Simulation summary

r2SCAN meta-GGA run on amorphous mixed oxide of indium, gallium and zinc in the atomic proportions 2:1:2, In atom (bonded to 5 O; 3.47 Å from the defect) at an O vacancy (charge +2; the missing O was bonded to 2 In, 1 Ga and 1 Zn; nearest metals Zn at 2.0 Å, Ga at 2.4 Å, In at 2.4 Å, In at 2.4 Å and Zn at 3.2 Å) (remark: such values missed their lab check, which had only other elements; a learned potential made the glass; includes a lasting rearrangement of the glass) finished: ¹¹⁵In NQCC (C_Q) = 394 MHz, quadrupolar asymmetry parameter ηQ = 0.37
LC-ωPBE-D3(BJ)/SMD//B3LYP-D4 run on H3PO4-mediated Ge–O bond scission in the GeO2 model cluster GeF3-OGe(OH)3 in water, 3 further explicit waters, etchant at 1 mol/L, an alternative to the lowest path found, associative path (remark: this method missed its lab check; rough, as a constrained structure stands in for a saddle) finished: Gibbs free energy barrier at 25 °C (largest rise from the reactants or any preceding minimum) = 50.9 kJ mol⁻¹
r2SCAN-D4//ωB97X-D3(BJ) run on gaseous PtOBr⁺, triplet, cation of: bromooxoplatinum (remark: the singlet is spin-contaminated, so the true gap may differ much) finished: singlet energy relative to the triplet (without ZPE) = 0.48 eV
harmonic transition-state theory on optB88-vdW//rev-vdW-DF2 run on reaction of adsorbed TiI4 with adsorbed AlH2 to give adsorbed AlH2I and adsorbed TiI3 on Al-terminated γ-TiAl(110) (remark: the same calculation in rev-vdW-DF2 missed its lab check on barriers; a bond is so stretched that an adsorbate may be little more than its pieces; the path may rise further; only an estimate, as no saddle converged) finished: lg(k_rev/s⁻¹) at 300 °C, site-normalised, unit coverages = -1.4
non-spin-polarized r2SCAN+rVV10//rev-vdW-DF2 in VASP run on cyclo[C(CHCH)CHCHCHCHCH]* + * → cyclo[C(CCH)CHCHCHCHCH]* + H* over Mo(110) (remark: the same calculation in rev-vdW-DF2 missed its lab check; these minima needn't be the lowest) finished: forward energy barrier measured from the nearest reactant-side minimum along the reaction path = 0.241 eV, activation energy for the back reaction from the local minimum just after the saddle point = 1.223 eV
r2SCAN+rVV10 run on Cu(100)-supported Ag4 cluster, lowest form found, unreacted with the surface (remark: this method missed its lab check) finished: binding energy per atom relative to isolated adatoms (positive = bound) = 0.20 eV, detachment energy of one atom to an isolated adatom = 0.31 eV, formation energy per atom with respect to bulk metal = 0.13 eV, average binding energy per atom of the supported cluster, free-atom reference (positive = bound) = 3.04 eV, energy to split into supported clusters of 2 and 2 atoms = 0.36 eV
HSE06 ΔSCF on r2SCAN+rVV10 geometries run on AlN(10-10), with one OH on each top Al and one H on each top N, surface Al atom (bonded to O and 3 N; 1.6 Å below the surface's top heavy atom; one of 6 alike) (remark: its lab check passed, but had no case like this; the surface is metastable, as it has a lower form; its calibration, in a metal, may not carry over) finished: binding energy Eb of the aluminum 2p3/2 level with respect to the vacuum level on a scale anchored to one measured peak = 78.46 eV
DFT (PBEsol) run on polar orthorhombic (Pca21) ZrO2, (011) film at -2% biaxial strain, single domain, axis 1 the long one and 3 along the polarization as counted from fluorite (remark: not checked against measurements) finished: elastic stiffness coefficient c44 (Voigt notation) = 81 GPa, elastic stiffness coefficient c55 (Voigt notation) = 93 GPa, elastic stiffness coefficient c66 (Voigt notation) = 132 GPa
DD-r2SCAN run on alpha-quartz silicon dioxide (P3_221, #154), boron-on-silicon substitution next to a carbon-on-silicon substitution, in its lowest form at each charge (remark: the supercell may bias an open shell's anisotropy; not checked against measurements) finished: dE_f/dε for biaxial strain in the (001) plane, tension positive, q = 0 = 72 meV/%, lowest slope of formation energy vs. tensile strain among defect orientations, uniaxial stress along [100], charge 0 = -1 meV/%, dE_f/dε for uniaxial stress ∥ [100] (ε > 0 in tension, q = 0, max. over orientations) = 76 meV/%
transition-state theory on r2SCAN+rVV10 (no better than guessing on published processes) run on amorphous WO3 with 4.1 OH per nm² (a model of tungsten's native oxide) versus methylated amorphous SiO2 (a model of SiOCH), with 2.8 Si-CH3 and 1.4 OH per nm², initial uptake of bis(ethylcyclopentadienyl)ruthenium after the inhibitor bis(dimethylamino)dimethylsilane (100 Pa; a layer with a one-molecule gap in each cell wherever it stays, which leaves SiOCH with none), precursor at 10 Pa (remark: this method missed its lab check on sticking probabilities; first steps on ideal surfaces, not a film's selectivity; one patch of a glass that a learned potential made; the slab may have a lower form; this approach missed its lab check on selectivity; uptake on SiOCH may be too high; uptake on oxidised W is rough) finished: log10 of the uptake rate ratio, surface-oxidized W versus SiOCH, 250 °C = 5.1, log10 of the uptake rate ratio, surface-oxidized W versus SiOCH, 350 °C = 3.4
r2SCAN meta-GGA run on amorphous InGaZnO4 (cooled at 270 K/ps), O atom (bonded to 1 In, 2 Ga and 1 Zn; 3.15 Å from the defect) at interstitial H (charge -1; as H on metal; nearest metals Ga at 1.6 Å, Zn at 2.5 Å, Zn at 2.8 Å, Ga at 3.1 Å and Ga at 3.2 Å) (remark: not checked against measurements; a learned potential made the glass; usually not the lowest form at this charge; without the cell's charged background, about 0.2 eV higher per unit of positive charge; with the core hole its sign may differ) finished: ΔEB(O 1s, initial state) with respect to the pristine-film O average = 0.57 eV, initial-state O 1s core-level binding energy shift relative to the same atom in the defect-free structure = -0.15 eV
r2SCAN-D4/SMD//B3LYP-D4 run on the aqueous cleavage of the Si-O bond of C6H18O3Si3 (SMILES C[Si]1(C)O[Si](C)(C)[O:2][Si:1](C)(C)O1, between its mapped atoms) by OH⁻, 3 further explicit waters, etchant at 1 mol/L, associative path (remark: this method missed its lab check; the change with temperature is unreliable) finished: per-bond log10 TST rate (rate in s⁻¹) for 1 M etchant at T = 80 °C = 1.2